Computed values

crystal  symmetry  system  theory  remark  result
amorphous In-Ga-Zn-O (In:Ga:Zn = 2:3:1)  -  O atom (bonded to 2 In and 1 Ga; 3.32 Å from the defect) at an O vacancy (charge +2; the missing O was bonded to 2 In and 1 Ga; nearest metals In at 1.7 Å, Ga at 2.1 Å, In at 2.5 Å, Ga at 2.8 Å and Zn at 3.0 Å)  LAK on r2SCAN geometries  such values missed their lab check; a learned potential made the glass; includes a lasting rearrangement of the glass  electric quadrupole coupling constant C_Q of the O-17 nucleus 4.56 MHz
amorphous In2O3  -  O atom (bonded to 3 In; 2.85 Å from the defect) at interstitial H (charge -1; as a hydroxyl; nearest metals In at 2.5 Å, In at 2.6 Å, In at 2.7 Å, In at 2.8 Å and In at 2.9 Å)  r²SCAN  such values missed their lab check; a learned potential made the glass; it may ionize in a larger cell; metals trap two of the electrons, and in HSE06 such forms are almost never as stable as charge +1; includes a lasting rearrangement of the glass; the sign means little, as η is near 1  electric quadrupole coupling constant C_Q of the O-17 nucleus 4.58 MHz; quadrupole asymmetry parameter η 0.95
pristine (010) facet of Pnma NiSi (smallest lattice constant b)  -  C atom (bonded to H and 2 C, and to Ni of the surface; one of 2 alike) of intact adsorbed aniline, at a coverage of 0.89/nm²  r2SCAN ΔSCF on r2SCAN+rVV10 geometries  not checked against measurements; the thin slab distorts; the surface is metastable, as it has a lower form  core-level C 1s binding-energy shift (relative to C bonded to H and 2 C in gaseous aniline, a mean over 2 such atoms, after adding the adsorbate-free surface's work function) -0.72 eV; initial-state part of the C 1s shift (relative to C bonded to H and 2 C in gaseous aniline, a mean over 2 such atoms, after adding the adsorbate-free surface's work function) 2.00 eV; final-state (screening) part of the C 1s shift (relative to C bonded to H and 2 C in gaseous aniline, a mean over 2 such atoms, after adding the adsorbate-free surface's work function) -2.72 eV
surface reaction SiH₃Cl_ad → SiH₃_ad + Cl_ad on Si-terminated TaSi₂(101̄2) in the presence of 7.9 coadsorbed Br per nm²  -  lateral cell area: 1.53 nm²  harmonic transition-state theory on RPBE//rev-vdW-DF2  the layer has a lower arrangement that the search missed; the surface itself rearranges; the layer rearranges into a higher form than its reference, and a lower one may exist; may include a further rebuilding of the surface  base-10 logarithm of the reaction probability per incident gas molecule at 300 °C, if not blocked by the layer -30.5
perovskite BaZrO3 with 1 In for Zr and 1 interstitial H in 8 formula units  -  lowest arrangement found, stress-free, space group Pm, pseudocubic axes a ≤ b ≤ c, single domain at 0 K and fixed strain  LDA  not checked against measurements  b-axis large-signal dielectric constant κ for a ±1 MV/cm field swing 46.6; polarization change ΔP along b under a field of 1 MV/cm applied in the stiffer sense 4.03 μC cm⁻²; Wst (1 MV/cm, E ∥ b, stiffer sense) 2.00 J/cm³; change in polarization on applying 1 MV/cm along the softer of the ±b directions 4.04 μC cm⁻²; Wst (1 MV/cm, E ∥ b, softer sense) 2.02 J/cm³
the reaction SiH3Cl* → SiH2Cl* + H* on Ru/Si-terminated CsCl-type RuSi(110) precovered with 3.1 PF3 per nm²  -  0.97 nm² cell  rev-vdW-DF2  not checked against measurements; it may split as it lands  reaction energy relative to isolated adsorbed species, without coadsorbate interactions -0.18 eV
anatase TiO₂:Er,H (1 Er replacing Ti, 1 interstitial H, 16-formula-unit cell)  -  lowest-energy configuration found, zero stress, space group Pm, axes of the ideal anatase cell with a ≤ b  r2SCAN+rVV10  not checked against measurements  cell length a 3.796 Å; lattice parameter b 3.797 Å; unit-cell edge length c 9.695 Å; volume per f.u. 34.93 Å^3; max(abs(α − 90°), abs(β − 90°), abs(γ − 90°)) 0.3 deg
amorphous In-Ga oxide (In:Ga = 2:1)  -  In atom (bonded to 6 O at 2.09 to 2.25 Å), defect-free, quenched sample 6  HSE06 on r2SCAN geometries  such values missed their lab check, which had only other elements; a learned potential made the glass  ¹¹⁵In C_Q -218 MHz
ZnInGaO₄  R3m  N_O defect, ordered model, O site with 3 Ga and 1 Zn neighbors, q = -1, defect density 1e20 cm⁻³, without phonon-carrier scattering  PBEsol (partly with r2SCAN force constants) + T-matrix and Boltzmann transport  the same calculation in r2SCAN missed its lab check on dopants that give free carriers; the defect's scattering is probably a little low; the real, disordered material conducts heat much less well  mean phonon-defect scattering rate τ⁻¹ at 1.5 THz from the force-constant perturbation VK alone 0.46 ns⁻¹
amorphous In-Ga-Zn-O (In:Ga:Zn = 3:1:1)  -  O atom (bonded to 4 In; 3.26 Å from the defect) at an O vacancy with one H 2.9 Å away (charge -1; as H on metal; the missing O was bonded to 2 In, 1 Ga and 1 Zn; the metals nearest to the vacant site are Ga at 1.4 Å, In at 2.0 Å, In at 2.2 Å, Zn at 2.4 Å and Ga at 3.2 Å)  r²SCAN  such values missed their lab check; a learned potential made the glass; the structure isn't a minimum in HSE06; it may ionize in a larger cell; metals trap two of the electrons, and in HSE06 such forms are almost never as stable as charge +1  electric quadrupole coupling constant C_Q of the O-17 nucleus 3.95 MHz; quadrupole asymmetry parameter η 0.24
hydrogen-covered GaN(0001̄)  -  reaction InCH3(g) + H* → InH(CH3)* (insertion in a surface bond) at a surface N atom, 0.75 ML H coverage, 1.05 nm² surface cell  r2SCAN+rVV10  not checked against measurements  E_ads before reaction (negative = bound) -1.29 eV; reaction energy with the separated reactants as the zero of energy, to the product -1.00 eV
quartz-type GeO₂  -  N_O–Al_Ge, charge +1, spin 1/2, about C1 symmetry, nucleus: N with 1 O at 1.33 Å, 1 Ge at 1.92 Å and 1 Al at 1.94 Å, part of the defect and with the most spin  DD-PBE0 on HSE06 geometries  -  ¹⁴N Fermi contact hyperfine constant 44.1 MHz; dipolar hyperfine coupling T of ¹⁴N (A∥ = A_iso + 2T) 35.9 MHz; ¹⁴N quadrupole coupling constant e²qQ/h 4.64 MHz; net unpaired spin inside the atomic Voronoi polyhedron 0.682 electrons
a Ga vacancy near the interface of pseudomorphic Al0.5Ga0.5N on GaN(0001)  -  1.0 Å into the GaN from interface 1, the Ga face, (0001), of GaN against Al0.5Ga0.5N, at a site bonded to 4 N  r²SCAN  one site in one model; the same calculation in HSE06 missed its lab check  0/-1 trap level above the GaN valence band edge 0.91 eV; -1/-2 trap level above the GaN valence band edge 1.33 eV; -2/-3 trap level above the GaN valence band edge 1.73 eV
low-cristobalite SiO₂ (101) facet terminated by single silanols at 4.9/nm²  -  C atom (in C6H18ClSb2Si2; bonded to 3 H and Si; one of 6 alike) of the adsorbed product of the step O-SbCl2* + Sb(SiMe3)3 → O-SbCl(Sb(SiMe3)2)* + SiMe3Cl (earlier: SbCl3 binds at O-H and loses Cl as HCl), at a coverage of 0.61/nm²  r2SCAN+rVV10  the product may have lower forms  bond distance R(C–H) 1.09 Å; bond distance R(C–Si) 1.87 Å; vertical offset Δz from the highest non-H atom of the pre-adsorption surface 4.3 Å
gaseous GeMe2(OH)2  -  name: dihydroxydimethylgermane  binary-encounter-Bethe (BEB) theory on G0W0 levels//ωB97X-D3(BJ)  not checked against measurements  electron impact energy at maximum σ_ion 78 eV
bulk CuCl  F-43m  etch reaction CuCl(s) + 2 pyridine(g) → CuCl(py)2(g) (py = pyridine)  ωB97M-V//r2SCAN+rVV10  only r2SCAN+rVV10 has a lab check's verdict  overall ΔE per removed atom 0.20 eV